formula & space group & system & method & energy of occupied surface states above the valence band maximum [eV] & isotropic part of the surface stress tensor (positive for tension) [N/m] \\
\hline
BaAg₂S₂ & P3̄m1 & (101̄2) surface, outermost layer S, subsurface Ag & r²SCAN & 0.23 & 0.2 \\
actinium chloride & P6₃/m & (123̄0) surface, outermost layer Cl, subsurface Cl, Ac and 2 Cl & r²SCAN+rVV10 & 0.23 & 0.6 \\